Computed values

| Crystal | Space group | Case | Functional | Remark | Substitution energy [eV] |
|---|---|---|---|---|---|
| ordered Ge0.4Si0.6 | P-1, #2 | Si-site As (next to 3 Ge and 1 Si), sublattice concentration 1/18 | optB88-vdW | doubtful: it includes the strain energy of another functional's geometry | 0.68 |
| Sn2SSe | R-3m | Sb substituting for Se, 1 in 7 | DFT (PBE) | doubtful | 1.14 |
| GeSi3C3Sn | P3m1, #156 | Ge-site Pb, sublattice concentration 1/4 | TPSS | doubtful: it includes the strain energy of another functional's geometry | 1.21 |
| SrMgSe2 | R-3m, #166 | Sr-site Rb, in-plane biaxial strain of -1.5%, (0001) orientation (pseudocubic {111}), 1-in-7 substitution | PET-OMat-S+D3(BJ) (machine-learned potential) | - | 2.76 |
| TiTaNbAl9 | Fmm2, #42 | Al-site Zn (next to 8 Al, 1 Nb, 1 Ta and 2 Ti), sublattice concentration 1/27 | PET-OMat-S (machine-learned potential) | - | 0.37 |
| quartz (silica) | P3221, #154 | Si-site Ga, sublattice concentration 1/9 | MACE-MPA-0 (machine-learned potential) | - | 4.85 |
| WMo3S3Te5 | P1, #1 | S-site Cl (site 3 of 3), sublattice concentration 1/6 | DFT (PBE) | doubtful: it includes the strain energy of another functional's geometry | 1.11 |
| Sc4AlN5 | R-3m | Si substituting for N (site 3 of 3), 1 in 20 | DFT (PBEsol) | - | 7.38 |
| InGaAl2O6 | R3, #146 | Al-site Ge (site 2 of 2), sublattice concentration 1/8 | MACE-MPA-0 (machine-learned potential) | - | 4.08 |
| rock-salt AgCl | Fm-3m | Cd substituting for Ag, 1 in 16 | SevenNet-0 (machine-learned potential) | - | -1.05 |
| Sn4Ge2Se3Te3 | Pm, #6 | Ge-site Sb (next to 1 Se and 5 Te), sublattice concentration 1/4 | PET-OMat-S (machine-learned potential) | - | 0.35 |
| HfTiSn2S8 | P1, #1 | Sn-site Bi (site 2 of 2), sublattice concentration 1/4 | TPSS | doubtful: it includes the strain energy of another functional's geometry | 0.89 |